Calculations on the gas-phase ligand exchange NbF5 + SiCl(CH3)3 → NbClF4 + SiF(CH3)3 with ωB97X-D3(BJ) yield a molar reaction entropy ΔrS at T = 298 K and p = 1 bar of 9.1 J/(mol K) and a change in zero-point energy on reaction of -0.1 kJ mol⁻¹.
With ωB97X-D3(BJ), we obtain for the protonolysis reaction Hf(CH3O)3I(g) + HI(g) → Hf(CH3O)2I2(g) + CH3OH(g) a molar reaction entropy ΔrS at T = 298 K and p = 1 bar of 8.8 J/(mol K) and a change in zero-point energy on reaction of 14.1 kJ mol⁻¹.